First-principles data

DFT (r2SCAN) gives Sc3BiSbTe in C2 a mean distance from Sb to its 6 nearest neighbours of 2.929 Å and a mean distance from Bi to its 6 nearest neighbours of 2.977 Å. DFT (PBEsol) gives Bi1 La8 N2 P4 Sb1 in Amm2, #38 a mean distance from Sb to its 6 nearest neighbours of 3.394 Å. DFT (r2SCAN) predicts that Bi3SbGe2O10 in P1 has a mean distance from Sb to its 6 nearest neighbours of 2.372 Å. DFT (r2SCAN) predicts that Ba3 Bi1 Cl3 Sb2 Sr3 in Cm, #8 has a mean distance from Sb to its 6 nearest neighbours of 3.323 Å and a mean distance from Bi to its 6 nearest neighbours of 3.372 Å.